Relaxed structures from a DFT study of a Si vacancy near the interface of SiO2 on 4H-SiC(1-100)

They can include metastable forms and reference structures, such as a clean host or a free molecule. Learned potentials proposed many of the starting structures, and made any amorphous part.

A periodic cell (C80H4O69Si111, charge +2), relaxed in r2SCAN:
264
Lattice="12.3112 0 0 0 10.0772 0 -0.1149 0.7693 25.09" pbc="T T T"
Si 7.638 5.161 0.178
Si 4.547 5.273 0.169
C 7.78 7.066 0.212
C 1.519 7.178 0.245
C 4.631 7.186 0.162
H 3.104 10.033 0.204
Si 10.769 5.136 0.341
Si 1.502 5.287 0.312
C 10.763 7.029 0.371
Si 6.114 2.692 1.147
Si 3.048 2.781 1.117
C 9.17 4.534 1.131
C 6.095 4.572 1.063
Si 3.086 7.758 1.13
Si 6.185 7.765 1.057
Si 0.005 2.646 1.158
Si 9.204 2.693 1.23
C 0.006 4.529 1.179
C 3.056 4.673 1.193
Si 9.234 7.747 1.196
Si -0.004 7.751 1.173
C 3.085 9.626 1.226
C 9.214 9.644 1.199
C 12.263 9.631 1.2
C 6.198 9.651 1.193
Si 1.53 0.191 2.037
C 1.549 2.082 2.033
C 4.571 2.102 2.019
Si 4.632 0.205 2.053
Si 7.696 0.189 2.105
Si 10.749 0.178 2.086
C 7.655 2.081 2.088
C 10.759 2.069 2.086
Si -0.01 5.187 2.943
Si 6.125 5.213 2.874
Si 9.196 5.2 2.908
Si 3.065 5.252 2.947
C 0 7.089 2.942
C 3.086 7.141 2.932
C 6.171 7.113 2.868
C 9.227 7.098 2.956
Si 1.533 2.705 3.807
Si 4.578 2.719 3.797
Si 7.659 2.701 3.834
Si 10.764 2.686 3.838
C 1.526 4.592 3.845
C 4.602 4.609 3.82
C 7.663 4.591 3.815
C 10.735 4.572 3.823
Si 1.54 7.741 3.819
Si 7.683 7.719 3.808
Si 10.777 7.703 3.817
Si 4.634 7.756 3.797
C 1.537 9.63 3.823
C 4.651 9.646 3.864
C 7.702 9.607 3.906
C 10.778 9.594 3.861
Si 0.013 0.177 4.706
Si 3.076 0.19 4.702
Si 9.262 0.154 4.703
C 9.207 2.034 4.747
C -0.012 2.07 4.71
C 3.057 2.083 4.706
C 6.122 2.094 4.699
Si 6.178 0.223 4.768
Si 1.514 5.222 5.611
Si 4.604 5.235 5.593
Si 7.662 5.205 5.594
Si 10.734 5.174 5.598
C 1.533 7.116 5.608
C 7.687 7.139 5.605
C 10.772 7.091 5.601
C 4.642 7.155 5.6
Si 9.174 2.614 6.517
Si 3.03 2.719 6.468
Si 6.095 2.683 6.459
Si 12.278 2.698 6.472
C 9.179 4.532 6.5
C 3.057 4.608 6.5
C 6.132 4.575 6.482
C 12.266 4.585 6.502
Si -0.002 7.72 6.501
Si 3.075 7.741 6.491
Si 9.252 7.669 6.461
Si 6.17 7.781 6.523
C -0.006 9.611 6.477
C 3.072 9.632 6.481
C 6.298 9.74 6.639
C 4.562 2.091 7.341
C 7.568 1.845 7.412
C 1.487 2.082 7.361
C 10.731 2.053 7.392
Si 1.522 10.27 7.384
Si 4.563 10.296 7.397
Si 10.821 10.255 7.38
C 7.28 0.34 7.589
Si 6.106 5.222 8.242
C 6.124 7.114 8.25
C 9.201 7.155 8.242
Si 3.041 5.233 8.288
Si 9.194 5.216 8.26
Si 12.258 5.226 8.285
C 3.051 7.126 8.274
C 12.268 7.12 8.284
C 7.62 9.745 8.905
Si 1.474 2.71 9.134
Si 4.567 2.732 9.095
C 7.643 4.585 9.082
Si 7.64 7.791 9.091
C 4.567 9.625 9.128
C 10.714 9.633 9.128
Si 7.644 2.696 9.152
Si 10.74 2.723 9.194
C 1.479 4.596 9.155
C 4.593 4.611 9.174
C 10.715 4.616 9.201
Si 1.504 7.747 9.163
Si 4.599 7.735 9.155
Si 10.728 7.745 9.179
C 1.482 9.636 9.152
C 3.034 2.059 9.922
C 6.079 2.095 9.975
C 9.186 2.108 10.02
Si 3.03 10.241 10.027
Si 6.066 10.31 9.989
Si 9.179 10.323 9.977
C -0.034 2.108 10.105
Si -0.039 10.286 10.078
Si 7.631 5.256 10.833
Si 1.47 5.247 10.931
C 1.506 7.138 10.935
C 4.648 7.13 10.93
C 7.668 7.18 10.877
Si 4.63 5.238 10.995
Si 10.709 5.272 11.024
C 10.7 7.164 10.974
Si 3.019 2.717 11.627
Si 6.046 2.706 11.735
C 6.138 9.692 11.724
Si 9.196 2.711 11.805
C 3.02 4.604 11.751
C 9.104 4.59 11.769
Si 3.095 7.711 11.788
Si -0.045 7.776 11.809
Si 6.164 7.818 11.812
Si 9.16 7.843 11.84
C 3.058 9.583 11.796
C 9.185 9.717 11.761
Si -0.032 2.77 11.94
C 6.197 4.579 11.853
C 12.249 4.664 11.93
C -0.042 9.64 11.862
C 4.499 2.105 12.597
C 7.59 2.138 12.623
Si 4.582 10.295 12.644
Si 7.638 10.351 12.649
C 1.593 2.062 12.655
C 10.714 2.1 12.715
Si 1.549 10.234 12.699
Si 10.735 10.303 12.768
O 8.684 4.969 13.138
O 3.275 6.94 13.234
O 12.213 7.12 13.304
O 6.384 7.511 13.428
Si 7.144 4.473 13.533
Si 2.976 5.35 13.468
O 8.962 7.586 13.463
Si 0.057 5.525 13.631
H 10.648 2.475 13.748
O 7.295 2.854 13.875
O 2.103 2.537 13.951
H 4.664 9.808 14.034
Si 3.748 2.784 14.146
O 1.543 5.266 14.193
O 1.709 9.715 14.216
O 7.606 9.735 14.153
O 3.992 4.412 14.325
Si 7.652 8.105 14.322
O 10.779 9.805 14.32
O 11.354 5.104 14.803
O 6.621 5.149 14.858
O 4.195 2.076 15.494
O 2.773 7.741 15.743
Si 1.739 8.999 15.675
O 7.642 7.83 15.907
O 0.208 8.521 15.932
Si 11.163 9.418 15.868
Si 11.321 4.707 16.381
Si 6.097 5.174 16.393
O 10.992 3.125 16.464
O 5.064 6.422 16.454
O 9.934 8.692 16.586
O 11.509 0.649 16.723
Si 3.971 7.534 16.838
O 2.257 10.102 16.753
Si 4.189 2.844 16.93
O 5.481 3.788 16.953
O 2.948 3.871 17.072
O 0.449 4.952 17.119
O 10.123 5.495 17.101
O 4.603 9.037 17.088
Si 8.487 8.367 17.235
O 7.426 5.275 17.251
Si 11.687 2.045 17.451
O 0.925 2.441 17.688
Si 3.567 10.155 17.729
Si 1.527 3.942 17.822
O 4.151 1.579 17.941
O 7.762 9.658 17.947
Si 8.791 5.552 18.02
O 3.245 7.105 18.224
O 8.646 7.162 18.34
O 11.032 2.108 18.918
O 8.887 4.381 19.157
O 3.171 9.594 19.198
O 1.808 4.345 19.359
Si 8.014 10.213 19.488
Si 3.325 8.015 19.567
O 9.584 9.781 19.611
O 7.894 1.793 19.777
O 4.805 7.777 20.165
Si 8.565 3.252 20.312
O 11.682 8.147 20.364
Si 11.285 2.151 20.52
O 2.079 7.603 20.483
O 7.01 9.321 20.46
Si 10.664 9.372 20.739
Si 1.208 4.332 20.858
O 0.213 3.066 20.997
O 9.916 2.797 21.089
O 0.388 5.724 21.073
Si 0.604 7.332 21.075
Si 6.116 8.072 21.057
O 11.53 10.713 21.052
O 6.943 6.68 21.236
O 7.789 4.175 21.444
O 2.442 4.137 21.936
O 9.666 8.988 21.951
Si 7.803 5.645 22.153
O 9.244 6.423 22.367
O 5.523 8.351 22.537
O 0.622 7.883 22.589
Si 9.379 7.894 23.065
O 2.956 8.952 23.121
Si 2.755 4.497 23.476
Si 1.424 8.781 23.637
Si 4.495 8.922 23.611
O 7.31 5.468 23.713
O 0.795 10.299 23.697
O 4.106 5.411 23.758
O 4.971 10.489 23.78
O 7.659 0.887 23.878
O 10.509 0.856 23.907
O 1.472 5.407 23.913
O 8.012 8.251 23.922
H 10.71 5.477 24.026
O 10.659 8.125 24.049
Si 12.004 1.031 24.56
Si 6.188 1.113 24.57
Si 9.085 1.196 24.603
O 2.877 3.256 24.569
O -0.083 2.65 24.776
O 5.981 2.722 24.767
O 9.093 2.817 24.828

A periodic cell (C80H4O69Si111, charge +4), relaxed in r2SCAN:
264
Lattice="12.3112 0 0 0 10.0772 0 -0.1149 0.7693 25.09" pbc="T T T"
Si 7.613 5.122 0.145
C 7.813 7.036 0.135
C 4.621 7.183 0.147
Si 4.521 5.266 0.156
C 1.469 7.176 0.239
H 3.022 10.028 0.172
Si 10.731 5.099 0.322
Si 1.474 5.284 0.301
C 10.712 7 0.323
Si 6.088 2.689 1.142
Si 3.019 2.782 1.109
C 9.142 4.534 1.135
C 6.074 4.574 1.054
Si 3.044 7.762 1.127
Si 6.139 7.785 1.086
Si 9.173 2.688 1.237
Si 12.286 2.65 1.154
C 12.29 4.541 1.176
C 3.033 4.674 1.188
Si 9.2 7.804 1.244
Si 12.278 7.783 1.2
C 3.029 9.628 1.196
C 12.204 9.645 1.21
C 6.166 9.653 1.176
C 9.174 9.664 1.208
Si 1.481 0.2 2.039
Si 4.574 0.205 2.013
C 1.521 2.09 2.03
C 4.548 2.096 2.015
Si 7.639 0.203 2.121
Si 10.704 0.204 2.132
C 7.623 2.087 2.093
C 10.735 2.09 2.087
Si 3.038 5.243 2.943
Si 6.108 5.209 2.87
Si 9.175 5.209 2.913
Si 12.271 5.208 2.946
C 3.039 7.133 2.916
C 6.146 7.113 2.864
C 12.256 7.111 2.949
C 9.192 7.112 2.953
Si 1.505 2.713 3.809
Si 4.559 2.7 3.802
Si 7.654 2.709 3.842
Si 10.744 2.721 3.84
C 1.504 4.601 3.841
C 4.59 4.589 3.809
C 7.639 4.6 3.814
C 10.719 4.609 3.828
Si 4.58 7.736 3.772
Si 7.651 7.736 3.826
Si 1.498 7.751 3.824
C 1.471 9.637 3.819
C 4.561 9.622 3.805
Si 10.73 7.752 3.864
C 7.639 9.618 3.915
C 10.687 9.638 3.911
Si 3.011 0.185 4.685
Si 6.06 0.17 4.694
Si 12.261 0.201 4.733
C 6.117 2.046 4.722
C 3.037 2.076 4.699
C 9.199 2.103 4.729
C 12.279 2.094 4.717
Si 9.157 0.231 4.804
Si 1.505 5.229 5.614
Si 4.6 5.182 5.588
Si 7.669 5.211 5.6
Si 10.731 5.24 5.611
C 1.496 7.123 5.605
C 4.583 7.106 5.563
C 7.661 7.148 5.607
C 10.711 7.154 5.636
Si 6.096 7.667 6.45
Si 6.169 2.623 6.489
Si -0.012 2.728 6.487
Si 3.049 2.703 6.463
Si 9.249 2.693 6.501
C 6.156 4.538 6.484
C 3.061 4.592 6.497
C 9.202 4.586 6.503
C 12.271 4.615 6.503
Si 3.037 7.728 6.484
Si 12.273 7.75 6.516
Si 9.183 7.788 6.548
C 3.028 9.617 6.455
C 12.263 9.639 6.502
C 9.056 9.748 6.662
C 4.616 2.051 7.324
Si 4.535 10.255 7.324
Si 10.791 0.234 7.45
C 7.779 1.853 7.424
C 1.515 2.088 7.362
C 10.787 2.11 7.413
Si 1.5 10.276 7.388
C 8.087 0.348 7.609
Si 6.143 5.22 8.236
C 6.165 7.159 8.221
Si -0.027 5.243 8.293
Si 3.065 5.232 8.287
Si 9.234 5.236 8.277
C -0.019 7.134 8.294
C 3.076 7.127 8.264
C 9.241 7.127 8.276
C 7.752 9.758 8.919
Si 1.512 2.716 9.139
Si 4.611 2.723 9.089
C 7.679 4.594 9.088
Si 4.633 7.739 9.138
Si 7.721 7.801 9.098
C 4.657 9.623 9.065
Si 7.696 2.705 9.159
Si 10.795 2.745 9.206
C 1.507 4.602 9.156
C 4.627 4.614 9.158
C 10.748 4.626 9.226
Si 1.533 7.754 9.168
Si 10.763 7.756 9.203
C 1.533 9.643 9.153
C 10.796 9.653 9.19
C 3.081 2.066 9.915
Si 6.183 10.326 9.921
C 6.131 2.111 9.958
C 9.239 2.113 10.05
Si 3.092 10.251 9.999
C 0.014 2.113 10.121
Si 0.023 10.288 10.112
Si 9.298 10.323 10.061
Si 7.659 5.27 10.835
Si 1.507 5.253 10.935
C 1.543 7.143 10.938
C 4.689 7.139 10.91
C 7.704 7.19 10.88
Si 4.658 5.247 10.989
Si 10.759 5.275 11.04
C 10.737 7.166 10.999
Si 3.063 2.724 11.626
Si 6.077 2.717 11.718
C 3.058 4.609 11.749
C 6.2 9.716 11.681
Si 9.263 2.707 11.819
C 9.118 4.601 11.808
Si 3.139 7.717 11.781
Si 0.001 7.778 11.833
Si 6.202 7.837 11.8
C 3.121 9.59 11.768
C 9.246 9.716 11.816
Si 0.022 2.773 11.949
C 6.227 4.589 11.853
C -0.021 4.664 11.943
Si 9.199 7.839 11.865
C 0.017 9.642 11.89
C 4.545 2.114 12.593
C 7.618 2.154 12.643
Si 4.643 10.303 12.618
C 1.644 2.06 12.665
C 10.762 2.104 12.742
Si 1.613 10.229 12.706
Si 7.687 10.346 12.663
Si 10.804 10.302 12.813
O 8.715 4.957 13.156
O 3.324 6.945 13.224
O -0.054 7.119 13.322
O 6.402 7.516 13.414
Si 7.142 4.504 13.536
Si 3.019 5.358 13.474
O 8.976 7.564 13.477
Si 0.1 5.525 13.651
H 10.702 2.487 13.772
O 7.379 2.872 13.862
O 2.151 2.536 13.952
H 4.734 9.807 14.004
Si 3.793 2.786 14.155
O 1.59 5.267 14.199
O 1.79 9.688 14.208
O 7.623 9.727 14.159
O 4.037 4.413 14.32
Si 7.664 8.096 14.331
O 10.824 9.815 14.357
O 11.385 5.089 14.801
O 6.622 5.148 14.867
O 4.247 2.072 15.494
Si 1.785 8.984 15.677
O 2.81 7.72 15.752
O 7.652 7.809 15.909
O 0.25 8.516 15.929
Si 11.198 9.398 15.903
O 11.031 3.094 16.444
Si 11.352 4.68 16.379
Si 6.117 5.16 16.419
O 5.084 6.402 16.498
O 9.955 8.656 16.581
O 2.294 10.097 16.745
O 11.522 0.611 16.789
Si 4.223 2.824 16.943
Si 3.987 7.514 16.869
O 5.514 3.77 16.971
O 2.975 3.843 17.079
O 0.482 4.928 17.107
O 10.158 5.465 17.107
O 4.624 9.011 17.129
O 7.468 5.253 17.236
Si 8.507 8.342 17.234
Si 11.706 2.031 17.465
O 0.944 2.419 17.709
Si 3.587 10.142 17.743
Si 1.55 3.92 17.823
O 4.187 1.558 17.95
O 7.768 9.631 17.934
Si 8.824 5.532 18.018
O 3.232 7.093 18.247
O 8.671 7.141 18.343
O 11.029 2.135 18.923
O 8.903 4.371 19.165
O 3.156 9.591 19.207
O 1.81 4.339 19.361
Si 8.011 10.202 19.464
Si 3.307 8.016 19.578
O 9.584 9.782 19.596
O 7.886 1.777 19.752
O 4.786 7.779 20.187
Si 8.561 3.225 20.292
O 11.681 8.141 20.339
Si 11.277 2.156 20.522
O 2.076 7.614 20.525
O 7.018 9.309 20.455
Si 10.677 9.377 20.7
Si 1.198 4.327 20.851
O 0.196 3.072 21.016
Si 6.108 8.074 21.045
O 11.533 10.711 21.045
O 9.895 2.77 21.101
O 0.382 5.723 21.077
Si 0.591 7.328 21.069
O 6.934 6.68 21.238
O 7.758 4.141 21.421
O 2.433 4.131 21.93
O 9.683 8.973 21.928
Si 7.77 5.603 22.116
O 9.224 6.381 22.351
O 5.543 8.361 22.547
O 0.551 7.889 22.597
Si 9.359 7.857 22.982
O 2.928 8.929 23.121
Si 2.737 4.491 23.462
Si 1.389 8.783 23.621
Si 4.475 8.926 23.585
O 7.292 5.441 23.688
O 0.762 10.298 23.714
O 4.087 5.408 23.752
O 4.929 10.497 23.769
O 7.629 0.873 23.874
O 10.473 0.851 23.911
O 1.455 5.408 23.906
O 8.027 8.251 23.931
H 10.679 5.457 24.002
O 10.559 8.149 24.082
Si 6.153 1.117 24.547
Si 11.966 1.041 24.559
Si 9.05 1.209 24.595
O 2.857 3.255 24.567
O 5.96 2.724 24.761
O 12.196 2.657 24.772
O 9.055 2.824 24.828

A periodic cell (C80H4O69Si111, net moment 2 μB), relaxed in r2SCAN:
264
Lattice="12.3112 0 0 0 10.0772 0 -0.1149 0.7693 25.09" pbc="T T T"
Si 7.621 5.192 0.184
Si 4.524 5.305 0.172
C 7.757 7.097 0.199
C 1.484 7.207 0.243
C 4.598 7.218 0.154
H 3.025 10.054 0.18
Si 1.475 5.317 0.315
Si 10.748 5.17 0.35
C 10.739 7.061 0.374
C 6.071 4.603 1.048
Si 6.157 7.799 1.048
Si 6.091 2.718 1.126
Si 3.022 2.808 1.12
C 9.151 4.568 1.125
Si 3.05 7.788 1.134
C 6.16 9.682 1.149
Si 9.183 2.725 1.216
Si 12.293 2.677 1.157
C 12.297 4.563 1.178
C 3.03 4.702 1.185
Si 9.21 7.786 1.194
Si 12.275 7.787 1.191
C 3.037 9.656 1.205
C 9.19 9.681 1.17
C 12.228 9.665 1.199
Si 1.492 0.221 2.05
Si 4.59 0.23 2.02
C 1.524 2.113 2.032
C 4.546 2.129 1.996
Si 7.66 0.217 2.072
Si 10.714 0.215 2.098
C 7.63 2.113 2.053
C 10.74 2.111 2.066
C 6.141 7.144 2.848
Si 6.104 5.245 2.869
Si 9.176 5.242 2.911
Si 3.039 5.278 2.949
C 9.2 7.137 2.945
C 3.046 7.166 2.926
Si 12.277 5.231 2.954
C 12.274 7.132 2.955
Si 1.508 2.732 3.816
Si 4.564 2.737 3.787
Si 7.646 2.738 3.811
Si 10.739 2.738 3.826
C 1.505 4.623 3.844
C 4.581 4.631 3.804
C 7.638 4.623 3.792
C 10.72 4.627 3.821
Si 1.504 7.775 3.833
Si 4.601 7.779 3.785
Si 7.656 7.762 3.803
Si 10.729 7.764 3.848
C 7.663 9.649 3.822
C 1.49 9.662 3.833
C 4.594 9.665 3.805
C 10.718 9.651 3.862
Si 3.048 0.205 4.701
Si 6.136 0.218 4.688
Si 9.173 0.224 4.723
Si 12.262 0.212 4.73
C 3.041 2.102 4.694
C 6.106 2.103 4.66
C 9.197 2.114 4.692
C 12.273 2.109 4.708
Si 7.65 5.245 5.579
Si 1.497 5.251 5.619
Si 4.595 5.251 5.587
Si 10.712 5.261 5.607
C 1.496 7.149 5.618
C 7.654 7.136 5.581
C 4.613 7.169 5.583
C 10.697 7.172 5.638
Si 6.123 2.689 6.431
Si 3.041 2.718 6.465
Si 9.199 2.708 6.471
Si 12.266 2.73 6.482
C 3.051 4.612 6.489
C 6.125 4.581 6.455
C 9.181 4.611 6.489
C 12.254 4.623 6.496
Si 3.057 7.758 6.489
Si 6.165 7.798 6.488
Si 9.133 7.82 6.519
Si 12.252 7.771 6.515
C 3.071 9.647 6.481
C 6.297 9.734 6.506
C 9.017 9.749 6.542
C 12.229 9.659 6.508
C 7.652 0.35 6.952
C 7.662 1.897 7.258
C 4.59 2.083 7.311
Si 10.666 0.23 7.413
C 1.491 2.095 7.351
C 10.737 2.119 7.396
Si 1.497 10.277 7.376
Si 4.649 10.276 7.355
Si 6.12 5.201 8.223
C 6.119 7.095 8.233
Si 3.051 5.211 8.281
Si 12.251 5.242 8.283
Si 9.172 5.257 8.269
C 3.042 7.106 8.27
C 12.244 7.134 8.296
C 9.131 7.203 8.305
Si 7.68 2.601 9.073
Si 1.493 2.698 9.124
Si 4.621 2.659 9.071
C 7.648 4.532 9.067
C 1.482 4.587 9.146
Si 4.604 7.708 9.135
C 4.616 9.587 9.104
Si 10.754 2.734 9.186
C 4.615 4.56 9.163
C 10.711 4.631 9.207
Si 1.498 7.742 9.155
Si 7.551 7.818 9.228
Si 10.696 7.765 9.198
C 1.502 9.63 9.151
C 10.736 9.647 9.184
C 6.157 1.948 9.919
C 3.065 2.031 9.9
C 9.217 2.08 10.026
Si 6.237 10.075 9.957
Si 3.08 10.213 9.995
C -0.011 2.103 10.104
Si -0.027 10.277 10.087
Si 9.244 10.288 10.133
Si 7.647 5.189 10.822
Si 1.482 5.226 10.916
C 1.514 7.117 10.931
C 4.665 7.085 10.928
Si 4.65 5.188 10.971
Si 10.715 5.256 11.022
C 7.673 7.099 10.97
C 10.705 7.147 11.006
Si 3.047 2.679 11.6
Si 6.094 2.609 11.676
C 3.034 4.567 11.738
Si 9.219 2.673 11.801
C 6.21 4.495 11.829
C 9.121 4.545 11.773
Si 3.112 7.676 11.77
Si -0.03 7.756 11.815
C 3.089 9.547 11.778
C 6.173 9.622 11.769
Si -0.007 2.747 11.928
C -0.045 4.642 11.928
Si 6.169 7.755 11.866
Si 9.174 7.795 11.905
C -0.011 9.62 11.883
C 9.248 9.673 11.903
C 1.625 2.03 12.641
C 4.533 2.061 12.566
C 7.616 2.082 12.632
Si 4.611 10.25 12.626
C 10.746 2.078 12.723
Si 1.584 10.203 12.679
Si 7.662 10.296 12.699
Si 10.786 10.284 12.827
O 8.684 4.931 13.138
O 3.278 6.905 13.227
O 12.244 7.095 13.319
Si 2.992 5.311 13.446
Si 7.146 4.415 13.509
O 6.366 7.457 13.499
O 8.964 7.537 13.537
Si 0.084 5.495 13.617
H 10.675 2.483 13.743
O 2.147 2.496 13.94
O 7.31 2.807 13.878
H 4.646 9.797 14.033
Si 3.792 2.75 14.108
O 1.566 5.222 14.193
O 1.734 9.682 14.206
O 7.596 9.693 14.217
O 4.018 4.38 14.309
Si 7.643 8.063 14.363
O 10.864 9.839 14.403
O 11.383 5.075 14.802
O 6.644 5.09 14.854
O 4.228 2.062 15.478
O 2.804 7.719 15.742
Si 1.774 8.979 15.658
Si 11.203 9.395 15.928
O 7.645 7.788 15.956
O 0.253 8.505 15.981
O 11.04 3.07 16.446
Si 11.345 4.662 16.366
Si 6.121 5.142 16.379
O 5.085 6.389 16.456
O 9.958 8.65 16.608
O 2.302 10.092 16.727
Si 3.998 7.506 16.833
O 11.519 0.585 16.865
Si 4.212 2.821 16.91
O 5.501 3.768 16.964
O 2.966 3.839 17.084
O 0.463 4.912 17.126
O 10.138 5.43 17.1
O 4.636 9.006 17.093
O 7.44 5.253 17.258
Si 8.509 8.335 17.255
Si 11.707 2.025 17.488
O 0.949 2.408 17.728
Si 3.6 10.136 17.71
Si 1.546 3.914 17.834
O 4.19 1.556 17.927
Si 8.809 5.519 18.02
O 7.778 9.626 17.969
O 3.262 7.086 18.221
O 8.685 7.127 18.359
O 11.034 2.178 18.942
O 8.895 4.359 19.167
O 3.181 9.585 19.178
O 1.816 4.337 19.369
Si 8.024 10.205 19.501
Si 3.338 8.009 19.555
O 9.601 9.802 19.612
O 7.892 1.787 19.79
O 4.822 7.782 20.144
Si 8.562 3.246 20.332
O 11.703 8.17 20.338
Si 11.285 2.174 20.544
O 2.094 7.605 20.479
O 7.021 9.32 20.479
Si 10.683 9.386 20.737
Si 1.209 4.352 20.867
O 11.55 0.651 21.041
O 0.204 3.096 21.027
O 9.905 2.787 21.121
O 0.388 5.747 21.055
Si 0.614 7.354 21.07
Si 6.111 8.074 21.07
O 6.934 6.681 21.239
O 7.785 4.184 21.447
O 2.44 4.169 21.94
O 9.683 8.992 21.937
Si 7.803 5.656 22.163
O 9.241 6.442 22.352
O 5.484 8.348 22.531
O 0.612 7.915 22.574
Si 9.376 7.911 23.065
O 2.927 8.982 23.113
Si 2.737 4.533 23.488
Si 1.397 8.81 23.647
Si 4.466 8.946 23.61
O 7.308 5.487 23.712
O 0.763 10.325 23.689
O 4.959 10.513 23.726
O 4.087 5.445 23.752
O 7.64 0.926 23.852
O 10.492 0.895 23.884
O 1.451 5.447 23.904
O 7.997 8.266 23.897
H 10.696 5.52 24.031
O 10.651 8.151 24.046
Si 6.162 1.142 24.544
Si 11.978 1.061 24.566
Si 9.066 1.232 24.591
O 2.85 3.286 24.564
O 5.948 2.752 24.736
O -0.095 2.681 24.766
O 9.079 2.855 24.804
